We ran SCAN on MgLaScO4 in Aem2 (remark: doubtful) and found that its hole effective mass mh* harmonically averaged over directions is 2.161 m₀.
We ran r2SCAN on Mg4CdHgSe6 in P1 (remark: doubtful) and found that its hole effective mass mh* harmonically averaged over directions is 0.465 m₀.
When ordered Sc₀.₆₂₅Ga₀.₃₇₅N in C222, No. 21 is calculated with mBEEF, the hole effective mass mh* harmonically averaged over directions is 0.490 m₀.
When the calcium aluminum tin oxide CaAl₂SnO₆ in P3̄m1, No. 164 is calculated with r2SCAN+D3(BJ), the hole effective mass mh* harmonically averaged over directions is 1.445 m₀, the polycrystalline shear modulus in the Voigt-Reuss-Hill approximation is 66.90 GPa, the Young's modulus (Voigt–Reuss–Hill average) is 178.4 GPa, the elastic modulus C11 is 236.0 GPa and the elastic modulus C12 is 115.1 GPa.